DFT results

Co3Ni2Ag3 (Cmmm, no. 65)
functional: EAM (force field)
incompressibility: 143 GPa

Au3Ag7 (C2/m, no. 12), (100)-oriented surface, film thickness 7.9 Å
functional: PBEsol
DOS within ~0.2 eV of EF: 0.304 states/eV per atom

Zr2Ti3RuN6 (C2/m), (010) surface, 4.6 Å film
functional: r2SCAN+D3(BJ)
DOS within ~0.2 eV of EF: 0.732 states/eV per atom

Pd3B (Pnma, no. 62), copper-on-palladium substitution (13-fold site), site fraction 1/24
functional: vdW-DF2
DOS within ~0.4 eV of EF: 0.379 states/eV per atom

zinc aluminate spinel (Fd-3m, no. 227), copper-on-zinc substitution, site fraction 1/8
functional: PBEsol
total spin magnetic moment of the cell: 1 μB
maximum site-projected spin moment: 0.621 μB

hafnon (hafnium silicate), rhenium-on-silicon substitution, doped with 25% rhenium
functional: r2SCAN
total spin magnetic moment of the cell: 3 μB
maximum site-projected spin moment: 1.375 μB

Sc4GeAs2Se (P2/m, no. 10)
functional: SevenNet-0 (machine-learned potential)
incompressibility: 80 GPa

IrAsTe, (010) film, ~12 Å thick
functional: PBEsol
CBM depth below vacuum: 4.52 eV

GdSI (Pmmn, no. 59), sheet, 2 monolayers
functional: r2SCAN+D3(BJ)
orientationally averaged effective hole mass (harmonic average): 0.433 mₑ
maximum site-projected spin moment: 6.768 μB

Sc3SeTeS (C2/c, no. 15)
functional: PBEsol
average volume per atom: 20.3 Å³ per atom

MgCd2S3 (Cmc2_1, no. 36), (100)-oriented surface, film thickness 12.2 Å
functional: WC
CBM depth below vacuum: 3.89 eV

2H-tin disulfide (P-3m1, no. 164), platinum-on-tin substitution, site fraction 1/9
functional: optB88-vdW
remark: doubtful: it includes the strain energy of another functional's geometry
substitution energy: -0.11 eV

MgVO3 (Cmcm, no. 63), (110)-oriented surface, film thickness 18.6 Å
functional: HSE06
calculated VBM–CBM gap: 3.51 eV

NaAlSe2 (I4/mcm, no. 140), (100)-oriented surface, film thickness 15.1 Å
functional: PBEsol
IP: 6.07 eV

CsPSSe2 (Immm, no. 71)
functional: HSE06
calculated VBM–CBM gap: 2.40 eV

Ga5AlAs2Sb4 (Pm, no. 6), neutral antimony interstitial, relative to the pure elements, supercell of 24 atoms
functional: LDA
remark: doubtful: it includes the strain energy of another functional's geometry
formation enthalpy: 2.66 eV